Calculated properties

Q: What does r²SCAN on r²SCAN+rVV10 geometries give for a surface Zn atom (bonded to 3 O, and to N of the adsorbate; 0.1 Å below the adsorbate-free surface's top heavy atom; one of 2 alike) beside the adsorbed product of the step Sn(NMe2)4 → Sn(NMe2)3* + NMe2* on pristine (10-10)-oriented slab of wurtzite-phase ZnO (at a coverage of 0.75/nm²) (remark: the product may have lower forms)?
A: The Zn Bader charge (ground state) is 1.25 e and the final-state partial charge on Zn from Bader analysis, including the charge of the core hole is 1.81 e.